First-principles data

According to PET-MAD-S 1.6 (machine-learned potential), a (001)-oriented surface of Ti<sub>2</sub>As (space group Pnma) (8.1 Å slab) has a surface energy of 1.95 J/m2.

At the PBEsol level, a (10-10) film of ScZr2N3 (about 11 Å thick ({211} on the underlying cubic axes), with P for the outermost N) shows a density of states within about 0.2 eV of the Fermi level of 0.420 states/eV per atom.

According to PBEsol, a neutral Ag-on-Ga antisite (5-fold site) in Sr2AgZn4Ga3 (space group P-4m2) (30-atom cell, from the pure elements) (remark: doubtful) has a formation energy of 0.38 eV.

According to PBEsol, Mn substituting for Cu (next to 4 Ag and 8 Al) in AgCu3Al12 (space group Fmmm) (1 in 6) has a density of states within about 0.4 eV of the Fermi level of 0.358 states/eV per atom, a spin polarisation near the Fermi level of -10.65 %, a net spin moment of the cell of 2.486 μB and a largest spin moment on one atom of 2.462 μB.

At the PBEsol level, Mo<sub>2</sub>GaB (space group P6<sub>3</sub>/mmc) shows an elastic constant C33 of 269.9 GPa, an elastic constant C44 of 170.7 GPa, a Poisson's ratio (Hill average) of 0.282, a longitudinal speed of sound in a polycrystal of 6.414 km/s, a transverse speed of sound in a polycrystal of 3.536 km/s and an elastic Debye temperature of 494.9 K.

According to SCAN, TaNbMoP<sub>3</sub> (space group P3m1) has a density of states within about 0.4 eV of the Fermi level of 0.343 states/eV per atom.

According to N12, substitutional Ti on the vanadium site (Ti<sub>V</sub>) in Rb<sub>2</sub>VMnF<sub>6</sub> (space group Fm-3m) (1 out of 4) has a net spin moment of the cell of 9 μB and a largest spin moment on one atom of 4.407 μB.

At the SOGGA11 level, In<sub>7</sub>AlP<sub>4</sub>As<sub>4</sub> (space group Pm) (remark: doubtful: it includes the strain energy of another functional's geometry) shows a formation energy of -0.23 eV/atom.